Simulation summary

According to ωB97X-D3(BJ), the product complex of the gas-phase ligand exchange Ti(CH3)2Cp2 + AlH3 → TiH(CH3)Cp2 + AlH2(CH3) (multiplicity: singlet) has a Al-C distance (bond that the reaction forms) of 1.97 Å and a Al-C Mayer bond order (bond that the reaction forms) of 1.03.
At the LAK on r2SCAN geometries level, an In atom (with a share of the trapped electrons; neighbours O at 2.07, 2.11 and 2.12 Å; nearest metal In at 2.77 Å; 1.46 Å from the defect) at an O vacancy (charge 0; the missing O was bonded to 3 In and 1 Zn; nearest metals In at 1.5 Å, In at 2.0 Å, Zn at 2.8 Å, In at 2.8 Å and In at 3.3 Å) in InGaZnO4 in a low-density amorphous state at 5.24 g/cm³ (remark: such values missed their lab check, which had only other elements; a learned potential made the glass) shows a quadrupole coupling C_Q of ¹¹⁵In of 248 MHz and a field-gradient asymmetry η of 0.37.